| Crystal | Space group | Method | Result |
|---|---|---|---|
| cubic PdMgS | F-43m, cubic | r²SCAN | formation enthalpy -0.47 eV per atom |
| trigonal Mo4PoTe7 | P-3m1, trigonal | r2SCAN+rVV10 | net magnetization 0.00 μB/atom |